First-principles data

crystal & space group & theory & result \\
\hline
RhSbSe & P2$_1$3 & GGA-PBE & formation energy -0.5 eV/atom \\
Sc$_3$FeC$_4$ & Immm & r²SCAN & density 4.42 g/cm³; energy above competing phases -17 meV/atom; cohesive energy 6.40 eV/atom; states at Fermi level 0.25 per eV per atom \\